compound; case; method; remark; result
amorphous In-Zn oxide (In:Zn = 5:1); "O atom (bonded to 4 In; 3.51 Å from the defect) at interstitial H (charge -1; as a hydroxyl; nearest metals In at 2.6 Å, In at 2.7 Å, In at 2.7 Å, In at 3.0 Å and In at 3.1 Å)"; LAK on r²SCAN geometries; "such values missed their lab check; a learned potential made the glass; it may ionize in a larger cell; metals trap two of the electrons, and in HSE06 such forms are almost never as stable as charge +1; includes a lasting rearrangement of the glass"; quadrupole coupling C_Q of ¹⁷O -2.29 MHz
amorphous In-Zn mixed oxide with a molar In-to-Zn ratio of 2:1; "O atom (bonded to 4 In; to 3 In without the defect; 2.52 Å from the defect) at an O vacancy holding two H (charge 0; as two H on metals; the missing O was bonded to 3 In and 1 Zn; nearest metals In at 2.0 Å, In at 2.1 Å, In at 2.4 Å, Zn at 2.7 Å and In at 3.3 Å)"; LAK on r²SCAN geometries; "such values missed their lab check; a learned potential made the glass"; quadrupole coupling C_Q of ¹⁷O 2.54 MHz
amorphous Ga-Zn mixed oxide with a molar Ga-to-Zn ratio of 2:1; O atom (bonded to 1 Ga and 2 Zn at 1.80 to 1.93 Å), pristine, quenched model 3; DFT (r2SCAN); "such values missed their lab check; a learned potential made the glass"; "quadrupole coupling C_Q of ¹⁷O 5.53 MHz; field-gradient asymmetry η 0.48"
a-In–Ga–Zn–O with cation ratio In:Ga:Zn = 1:4:1; O atom (bonded to 1 In and 2 Ga at 1.85 to 2.13 Å), pristine, quenched model 4; HSE06 on r²SCAN geometries; "such values missed their lab check; a learned potential made the glass"; quadrupole coupling C_Q of ¹⁷O 5.73 MHz
a-In–Ga–Zn–O with cation ratio In:Ga:Zn = 1:3:6; O atom (bonded to 1 In, 2 Ga and 1 Zn at 1.92 to 2.21 Å), pristine, quenched model 5; HSE06 on r²SCAN geometries; "such values missed their lab check; a learned potential made the glass"; quadrupole coupling C_Q of ¹⁷O -2.27 MHz
amorphous Ga-Zn mixed oxide with a molar Ga-to-Zn ratio of 5:1; "O atom (bonded to 2 Ga and 1 Zn; 3.37 Å from the defect) at interstitial H (charge +1; as a hydroxyl; nearest metals Ga at 2.4 Å, Ga at 2.4 Å, Ga at 2.8 Å, Zn at 2.9 Å and Ga at 3.0 Å)"; LAK on r²SCAN geometries; "such values missed their lab check; a learned potential made the glass"; quadrupole coupling C_Q of ¹⁷O 4.70 MHz
amorphous In-Ga mixed oxide with a molar In-to-Ga ratio of 1:2; O atom (bonded to 2 Ga at 1.76 to 1.77 Å), pristine, quenched model 7; DFT (r2SCAN); "such values missed their lab check; a learned potential made the glass"; "quadrupole coupling C_Q of ¹⁷O -6.94 MHz; field-gradient asymmetry η 0.41"
amorphous In-Zn mixed oxide with a molar In-to-Zn ratio of 1:1; O atom (bonded to 1 In and 2 Zn at 1.86 to 2.07 Å), pristine, quenched model 7; DFT (r2SCAN); "such values missed their lab check; a learned potential made the glass"; "quadrupole coupling C_Q of ¹⁷O 5.16 MHz; field-gradient asymmetry η 0.45"